Calculated properties

With PBEsol, we obtain for Hg₄TeSO₈ (space group P2) (remark: doubtful: it includes the strain energy of another functional's geometry) an energy of mixing ΔE_mix (reference states: Hg₂SO₄ and Hg₂TeO₄, both in space group P2/c) of 8.718 meV/atom.